At the HSE06 on r2SCAN geometries level, interstitial Li at the perfect basal screw dislocation in GaN (P63mc) (Burgers vector 1/3⟨11-20⟩, line along ⟨11-20⟩, core structure: shuffle set, in the middle of a six-membered ring, one defect per 12.7 Å of line) (remark: the same calculation in r2SCAN missed its lab check in Si) shows a binding energy to the dislocation (positive = attractive) at a Fermi level 0.16 eV above the VBM of 0.18 eV and a binding energy to the dislocation (positive = attractive) at a Fermi level 2.98 eV above the VBM of 1.47 eV.

At the HSE06 on r2SCAN geometries level, interstitial Al at the perfect screw dislocation in Si (Fd-3m) (Burgers vector 1/2⟨110⟩, line along ⟨110⟩, core structure: glide set, reconstructed with a double period, one defect per 15.4 Å of line) (remark: the same calculation in r2SCAN missed its lab check) shows a binding energy to the dislocation (positive = attractive) at a Fermi level 0.22 eV above the VBM of 1.25 eV and a binding energy to the dislocation (positive = attractive) at a Fermi level 0.95 eV above the VBM of 1.99 eV.

At the HSE06 on r2SCAN geometries level, the Ga vacancy at the As core of the Lomer edge dislocation in GaAs (F-43m) (Burgers vector 1/2⟨110⟩, line along ⟨110⟩, glide plane (001), core structure: 5/7 ring, one defect per 16.0 Å of line) (remark: the same calculation in r2SCAN missed its lab check in Si; includes the potential of a charged line, which depends on the cell; the crystal between the cell's cores is strongly sheared) shows a dislocation binding energy (positive = attractive), E_F at 47% of the gap above the VBM, charge -1 at the core and -2 in the bulk of 2.00 eV, a segregation energy to the dislocation for charge state -1, sign chosen so that positive means attraction of 2.24 eV and a segregation energy to the dislocation for charge state -3, sign chosen so that positive means attraction of 2.03 eV.

At the r²SCAN level, selenium on the phosphorus sublattice at the In-core 90° Shockley partial dislocation in cubic InP (F-43m, No. 216) (Burgers vector 1/6⟨112⟩, line along ⟨110⟩, glide plane (111), core structure: glide set, with the double-period reconstruction, one defect per 16.7 Å of line) (remark: this method missed its lab check in Si; includes the potential of a charged line, which depends on the cell) shows a binding energy to the dislocation (positive = attractive) at a Fermi level 0.54 eV above the VBM of 0.51 eV and a binding energy to the dislocation (positive = attractive) at a Fermi level 1.03 eV above the VBM of 0.51 eV.

At the r²SCAN level, Ni interstitial at an a-type TED in hexagonal SiC (P63mc, No. 186) (4H form, slip vector 1/3⟨11-20⟩ on (1-100), line sense along [0001], best core structure found by energy, defect repeat distance along the line 10.1 Å) (remark: this method missed its lab check in Si; the clean core has a lower form, which was corrected for; may not be converged with the cell's size; a better reconstructed core would probably bind less) shows a segregation energy to the dislocation for charge state 0, sign chosen so that positive means attraction of 6.63 eV.

At the dielectric-dependent r2SCAN hybrid on r2SCAN geometries level, In on Ge's site at the Lomer edge dislocation in Ge (Fd-3m) (Burgers vector 1/2⟨110⟩, line along ⟨110⟩, glide plane (001), core structure: 5/7 ring, one defect per 16.1 Å of line) (remark: the same calculation in r2SCAN missed its lab check in Si; an electronic state is unsure; the crystal between the cell's cores is strongly sheared) shows a segregation energy to the dislocation for charge state -1, sign chosen so that positive means attraction of 1.19 eV.